First-principles data

- reaction CH3OH* + O* → CH3O* + OH* on the Mo(111) surface: harmonic transition-state theory on optB88-vdW//rev-vdW-DF2 (remark: the same calculation in rev-vdW-DF2 missed its lab check on barriers) common logarithm of the rate constant of the back reaction in s⁻¹ per site, at 300 °C and unit coverages 8.2
- MoSi2(10-11) surface reaction SiH3Br* → SiH2Br* + H* (hexagonal crystal structure, Si-terminated slab): harmonic transition-state theory on RPBE//rev-vdW-DF2 (remark: the saddle is mainly another motion than the bond's breaking; further bonds break past the saddle) common logarithm of the rate constant of the back reaction in s⁻¹ per site, at 300 °C and unit coverages 5.1, log10 of the reaction probability per gas-surface collision at 300 °C -8.0
- reaction Ru(dmbd)(CO)3* → Ru(CO)3* + dmbd* on Ru(10-11), dmbd: 2,3-dimethylbutadiene: harmonic transition-state theory on optB88-vdW//rev-vdW-DF2 (remark: the same calculation in rev-vdW-DF2 missed its lab check on barriers; a ligand is bound by another atom than usual; it probably has a faster way to split; only an estimate, as no saddle converged) common logarithm of the rate constant of the back reaction in s⁻¹ per site, at 300 °C and unit coverages 6.2
- reaction Si2H6* + Br* → SiH3SiH2* + HBr* on Si-terminated C54-TiSi2(111) precovered with 8.8 Br per nm², 1.36 nm² cell: harmonic transition-state theory on r2SCAN+rVV10//rev-vdW-DF2 (remark: the same calculation in rev-vdW-DF2 missed its lab check on clean surfaces' barriers; the surface itself rearranges; an adsorbed state may be short-lived; the layer rearranges into a higher form than its reference, and a lower one may exist; the layer has a lower arrangement that the search missed; the barrier may be too high, as the path starts above the reactants' lowest state; the layer rearranges into a lower form than its reference; the search may have missed a lower arrangement of the layer; may include a further rebuilding of the surface; the layer is metastable) common logarithm of the rate constant of the back reaction in s⁻¹ per site, at 300 °C and unit coverages 5.9
- the reaction RhCl(PF3)2* + B* → Rh(PF3)2* + BCl* on Rh(211): harmonic transition-state theory on r2SCAN+rVV10//rev-vdW-DF2 (remark: the same calculation in rev-vdW-DF2 missed its lab check on barriers; the barrier may be far too high, as the path may not begin at the reactant's lowest pose; the path may not begin at the reactant's pose; the slab's lower magnetic state isn't used) common logarithm of the rate constant of the back reaction in s⁻¹ per site, at 300 °C and unit coverages -0.8